{"formula": "FeNi", "sg": "Pm-3m", "xc": "PBE", "mass per unit volume [g cm⁻³]": 8.200, "average nearest-neighbour interatomic distance [Å]": 2.470, "lattice constant a [Å]": 2.852, "⟨dNN⟩ (Ni site, 8-fold coordination) [Å]": 2.470, "experimental value": "FeNi (tetrataenite, P4/mmm): density 8.28 g/cm³"}
{"formula": "tetragonal Hf2ZrPb3O9", "sg": "No. 99", "xc": "rev-vdW-DF2", "mass per unit volume [g cm⁻³]": 9.346, "average nearest-neighbour interatomic distance [Å]": 2.150, "lattice constant a [Å]": 4.130, "cell length c [Å]": 12.64, "average first-shell bond length around the Hf site [Å]": 1.987}
{"formula": "hexagonal IrScAs", "sg": "No. 189", "xc": "PBEsol", "mass per unit volume [g cm⁻³]": 10.72, "average nearest-neighbour interatomic distance [Å]": 2.579, "lattice constant a [Å]": 6.476, "cell length c [Å]": 3.994, "⟨dNN⟩ (As site, 9-fold coordination) [Å]": 2.661}
{"formula": "BaPbSn2O6", "sg": "Pmm2", "xc": "PBEsol", "mass per unit volume [g cm⁻³]": 8.062, "average nearest-neighbour interatomic distance [Å]": 2.181, "lattice constant a [Å]": 4.121, "lattice parameter b [Å]": 8.220, "cell length c [Å]": 4.122, "⟨dNN⟩ (Sn site, 6-fold coordination) [Å]": 2.063}